{"compound": "O_i in a melt-quenched a-InGaZnO4 model, dT/dt = -270 K/ps during the quench", "system": "at a site where it rests at charge 0 as a peroxide ion, with O bonded to In at 2.18 Å, In at 2.21 Å, and O bonded to In at 2.11 Å", "method": "HSE06 (relaxed in HSE06)", "remark": "a learned potential made the glass; not checked against measurements, and a related check on crystals missed; the RPA puts such levels lower in energy; one site in one model", "(0/2-) thermodynamic transition level below the conduction band edge [eV]": 0.91}